Simulation summary

PET-OMat-S (machine-learned potential) predicts that 4H-Cu [P63/mmc] (+1.5% uniaxial strain along [11-20]) has a frequency of the lowest Γ-point optical mode (negative values denote imaginary frequencies) of 72.51 1/cm.
LDA predicts that In2AlAsSb2 [Imm2] (-4.5% biaxial strain in the (001) plane) has a frequency of the lowest Γ-point optical mode (negative values denote imaginary frequencies) of 30.93 1/cm.
Stillinger-Weber (force field) gives a freestanding sheet of WS2 (tungsten sulfide) a frequency of the lowest Γ-point optical mode (negative values denote imaginary frequencies) of 276.8 1/cm.
PET-OMat-S (machine-learned potential) gives Li6CTe [P-6m2] a frequency of the lowest Γ-point optical mode (negative values denote imaginary frequencies) of -95.29 1/cm.
r²SCAN gives trigonal Hg2SSe [P3m1] a frequency of the lowest Γ-point optical mode (negative values denote imaginary frequencies) of 17.61 1/cm.
PET-OMat-S (machine-learned potential) gives rhombohedral Zn5Ge (zinc germanide) [R32] (remark: doubtful: it relaxed to a cell whose proportions differ from the given one's by over 8%) a frequency of the lowest Γ-point optical mode (negative values denote imaginary frequencies) of -26.51 1/cm.
PET-OMAD-S (machine-learned potential) predicts that tetragonal KCuH3 (potassium copper hydride) [I4/mcm] has a frequency of the lowest Γ-point optical mode (negative values denote imaginary frequencies) of 91.83 1/cm.
bond-order (force field) gives trigonal CdZnTe2 (cadmium zinc telluride) [P3m1] (at 3 GPa) a frequency of the lowest Γ-point optical mode (negative values denote imaginary frequencies) of 61.50 1/cm.